SrBi2SnO6 in R3, No. 146, neutral bismuth vacancy (site 1 of 2), 30-atom cell by DD-RSH-CAM (remark: doubtful) → M_tot per cell 1 μ_B
zircon (ZrSiO4), gold atom occupying a zirconium lattice site, 1 in 6 by r2SCAN meta-GGA (remark: doubtful) → M_tot per cell 0.111 μ_B, highest spin moment of any atom 0.054 μ_B
CoAl11 in P-3m1, No. 164, nickel atom occupying a cobalt lattice site, 1 in 4 by DFT (PBEsol) (remark: doubtful) → M_tot per cell 0.880 μ_B, highest spin moment of any atom 0.370 μ_B
3R β-CuCNS, boron atom occupying a carbon lattice site, 1 in 13 by r2SCAN+rVV10 (remark: doubtful) → M_tot per cell 0.500 μ_B, highest spin moment of any atom 0.093 μ_B
Bi2Ge3O9 in P63/m, Mg substituting for Bi, 1 in 4 by DD-r2SCANH (remark: doubtful) → M_tot per cell 1 μ_B
BaCaZnS3 in Cmcm, neutral Ca interstitial, 36-atom cell by rMS-RPBEl (remark: doubtful) → M_tot per cell 0.253 μ_B, highest spin moment of any atom 0.022 μ_B
La2FeZnC in P4/mmm, No. 123, nickel atom occupying a zinc lattice site, 1 in 6 by r2SCAN meta-GGA (remark: doubtful) → M_tot per cell 5.463 μ_B
UH2O4 in Cmce, No. 64, nitrogen atom occupying an oxygen lattice site (2-fold site), 1 in 24 by BEEF-vdW → M_tot per cell 0.998 μ_B, highest spin moment of any atom 0.542 μ_B
lithium niobite in P63/mmc, No. 194, nickel atom occupying a niobium lattice site, 1 in 8 by DFT (PBEsol) (remark: doubtful: the moment doesn't fit the electron count, so bands are partly filled on this k-mesh) → M_tot per cell 1.626 μ_B, highest spin moment of any atom 0.949 μ_B
Cr3Ta2NbC6 in P3m1, Cl substituting for C (site 5 of 6), 1 in 24 by HISS → M_tot per cell 25.19 μ_B, highest spin moment of any atom 2.357 μ_B
In3GaAl3N7 in Cm, No. 8, neutral nitrogen interstitial, 42-atom cell by PBEsol+D3 → M_tot per cell 1.001 μ_B, highest spin moment of any atom 0.148 μ_B
kesterite-type copper zinc tin sulphide, nickel atom occupying a zinc lattice site, 1 in 4 by DFT (PBEsol) (remark: doubtful: the moment doesn't fit the electron count, so bands are partly filled on this k-mesh) → M_tot per cell 0.593 μ_B, highest spin moment of any atom 0.287 μ_B
B2 PdIn, iron atom occupying a palladium lattice site, 1 in 16 by r2SCAN+rVV10 (remark: doubtful) → M_tot per cell 2.207 μ_B
CdI2-type hafnium(IV) selenide, ruthenium atom occupying a hafnium lattice site, 11.1% Ru by HSE06 hybrid DFT → M_tot per cell 2 μ_B, highest spin moment of any atom 1.214 μ_B
YLu2ScO6 in R3, No. 146, neutral lutetium vacancy (site 1 of 2), 30-atom cell by r2SCAN+D3(BJ)-ATM → M_tot per cell 3 μ_B, highest spin moment of any atom 0.837 μ_B
rutile titanium(IV) oxide in P42/mnm, No. 136, bromine atom occupying an oxygen lattice site, 12.5% Br by PBEsol+SOC (remark: doubtful: the moment doesn't fit the electron count, so bands are partly filled on this k-mesh) → M_tot per cell 0.568 μ_B, highest spin moment of any atom 0.213 μ_B, maximum on-site orbital magnetic moment (absolute value) 0.006 μ_B